aqueous oxidation of the Si-Ge bond of Si(OH)-Ge at a corner of a ten-atom cage cut from silicon and capped with H, as on a (111) face, with Si elsewhere (a cluster model of SiGe) by peracetic acid, 3 additional explicit water molecules, 1 M etchant, stepwise oxidation / ωB97M-V/C-PCM//B3LYP-D4 (remark: this method missed its lab check; the change with temperature is unreliable; ωB97M-V's barriers for Ge and SiGe are far above those from measured etch rates) / log10 of the Eyring rate per bond in s⁻¹ (80 °C, 1 mol/L of etchant) -2.9
Ge-Si bond breaking by HF(aq) plus H$_3$O⁺(aq) in SiGe modeled as a GeH(SiH$_3$)$_2$-SiH$_3$ cluster, microsolvated with 3 more H2O, 1 mol/L etchant, pre-formed etchant complex, dissociative pathway / ωB97M-V/C-PCM//B3LYP-D4 (remark: this method missed its lab check; the change with temperature is unreliable; ωB97M-V's barriers for Ge and SiGe are far above those from measured etch rates) / log10 of the Eyring rate per bond in s⁻¹ (80 °C, 1 mol/L of preassociated etchant) -16.9